We ran VASP and PySCF (embedded CASSCF) on K2SiF6:Mn⁴⁺ at 7 GPa and found that its ⁴A_2 → ⁴T_2 absorption energy is 2.751 eV, its Stokes shift of the ⁴T_2 band is 0.357 eV and its emission energy is 2.394 eV. When monoclinic NiBaKF7 (space group P2_1) is calculated with r²SCAN+U, the theoretical band-gap energy is 2.11 eV. When Sn in Al22Ga26N48 at −1% strain is calculated with VASP (PBEsol, Makov-Payne), the depth of the (+1/−1) charge-state transition level is -0.271 eV and the defect correlation energy U is 0.625 eV. We ran r2SCAN on NaTa2N3 (space group P-3m1) and found that its E_form is -1.10 eV atom⁻¹. When fluorite-type yttrium dihydride (no spin) is calculated with r2SCAN, the mass per unit volume is 4.29 g/cc, the cohesive energy per atom is 3.73 eV atom⁻¹ and the Fermi-level density of states is 0.216 per eV per atom. Experimentally, YH2 (Fm-3m) has a density of 4.237 g/cm³. When hexagonal LuK3Si2O7 (space group P6_3/mmc) is calculated with HSE06, the theoretical band-gap energy is 5.21 eV. We ran r2SCAN on double perovskite TaScBa2O6 and found that its bulk modulus B_0 is 163 GPa. When interstitial He in V5Si3 (space group P63/mcm) is calculated with r2SCAN, the E_b of one added He atom is -2.98 eV, the excess volume of the cell with one added He atom over the pristine cell is 9.6 Å³ and the change in total cell magnetisation on addition of one helium atom is 3.46 μ_B. When tetragonal Ga3CuPr (space group I4mm) is calculated with r2SCAN (remark: 4f moments left out), the net spin moment is 0.00 μB/atom. When Y2MgNi2 (space group P4/mbm) is calculated with r2SCAN, the net spin moment is 0.00 μB/atom. When a neutral Ag vacancy in AgAlO2 (space group Pna21) (Ag-rich) is calculated with r2SCAN, the E_form is 1.30 eV. When orthorhombic Ni3Co5Th8Yb2 (space group Pmm2) is calculated with r²SCAN+rVV10, the net spin moment is 0.00 μB/atom.